DFT results

compound & system & theory & remark & log10 of the net turnover frequency in s⁻¹ at 150 °C, neglecting competing reactions & log10 of the net turnover frequency in s⁻¹ at 250 °C, neglecting competing reactions & log10 of the net turnover frequency in s⁻¹ at 350 °C, neglecting competing reactions \\
\hline
amorphous Si$_{3}$N$_{4}$ surface with 4.3 NH$_{2}$ nm⁻² and 4.3 NH nm⁻² & reaction [C4H10N]H* + Hf(NMe2)4 → [C4H10N]Hf(NMe2)3* + HNMe2 (Hf(NMe2)4 = tetrakis(dimethylamido)hafnium) at a full inhibitor layer of butylamine (bound by BuNH2 → C4H11N*; 1.7 per nm²), less one molecule per cell,, A = 1.16 nm², P = 10 Pa & transition-state theory on ωB97M-V//r²SCAN+rVV10 & not checked against measurements; its edge-sharing tetrahedra may be unusually reactive; one patch of a glass that a learned potential made; the slab has a lower form; with estimated vibrations & -0.3 & -0.5 & -1.5 \\